Calculated properties

formula & system & functional & H-F distance (forming bond) [Å] & H-F Mayer bond order (forming bond) \\
\hline
the transition state of the gas-phase protolysis WOF2I2 + HI → WOFI3 + HF & singlet path & ωB97X-D3(BJ) & 1.42 & 0.19 \\